Calculated properties

| formula | system | method | remark | d<sub>TS</sub>(C–N) of the bond formed in the reaction [Å] | TS imaginary frequency (lower bound) [cm-1] |
|---|---|---|---|---|---|
| clean distorted cubic-phase TaN(100) | reaction hexyne → C6H10* (in which its C bonds to the surface's N; hexyne = 3-hexyne), 1.54 nm² cell | r²SCAN+rVV10 | a structure isn't fully relaxed; the ideal slab's distortion is peculiar to this cell | 1.95 | 285 |